DFT results

Q: What does PBEsol+DMFT give for GaAlIn2Ni12 in I4/mmm ((001) in-plane biaxial strain of -2.4%, no out-of-plane cell relaxation)?
A: The largest persistent d-electron local moment in the paramagnet is 0.169 Bohr magnetons, the max. d-shell μ_inst is 1.005 Bohr magnetons and the m*/m_band is 1.679.

Task: estimate the PET-OMat-S (machine-learned potential) result for ScRbTe2 in R-3m.
Answer: polycrystalline shear modulus in the Voigt-Reuss-Hill approximation 17.56 GPa, polycrystalline Young's modulus (Hill) 43.85 GPa, c11 53.36 GPa, c12 14.68 GPa, c13 18.01 GPa and c33 53.41 GPa

Q: What does SevenNet-0 (machine-learned potential) give for Fe5Co3 in Pmm2 (remark: doubtful: it relaxed to a cell whose proportions differ from the given one's by over 8%)?
A: The V/N is 10.4 Å^3/atom.

Q: What does r2SCAN give for Zr2V2Si3 in C2/m?
A: The mean distance between the Si site and its first-shell neighbors is 2.503 Å.

Task: estimate the r2SCAN result for Pb7Se3Te4 in R-3m (uniaxial strain ε = -1.6% along [0001]).
Answer: electron effective mass m* 0.15 m_0

Task: estimate the PBEsol result for Al3Pd4La2Si in P-4m2.
Answer: V/N 18.9 Å^3/atom

Task: estimate the r²SCAN+D3(BJ)-ATM result for Hf2Sc3N4 in R-3m (uniaxial strain ε = -0.5% along [0001]).
Answer: calculated bandgap energy 0.00 eV

Task: estimate the r2SCAN result for TlCuCs2F6 in Fm-3m (constrained to the Rb2CuTlF6 lattice).
Answer: magnetization M 0.05 Bohr magnetons per atom

Q: What does LAK give for TiTlSe2 in C2/c?
A: The magnetization M is 0.25 Bohr magnetons per atom.

Q: What does OFR2 give for Ni9Ca2Sr in R-3m (remark: doubtful: it includes the strain energy of another functional's geometry)?
A: The E_f is -0.09 eV/atom.

Q: What does r2SCAN give for V4Re in I4/m?
A: The electronic density of states near the Fermi level (within about 0.2 eV) is 1.072 states/eV per atom.

Q: What does PBEsol give for Ag2Tl2SeS in I-4m2?
A: The E_f is -0.20 eV/atom.

Q: What does r2SCAN give for In3ZnCo8Mn4 in Pm-3m?
A: The electronic density of states near the Fermi level (within about 0.4 eV) is 0.903 states/eV per atom, the spin polarisation in the vicinity of the Fermi level is -45.87 % and the maximum site-projected spin moment is 3.590 Bohr magnetons.

Q: What does PBEsol give for Ta2Sn2O7 in C2/m (+2% equibiaxial strain in (001))?
A: The electron effective mass m* is 1.11 m_0.

Task: estimate the HSE06+BSE result for spinel magnesium orthogermanate.
Answer: refractive index n at 589 nm with electron-hole interaction 1.838
Measurements on Mg2GeO4 (Fd-3m) find a refractive index of 1.768 (spinel, at 589 nm).

Q: What does HSEsol give for tetragonal ZrOS in P4/nmm?
A: The calculated bandgap energy is 1.46 eV.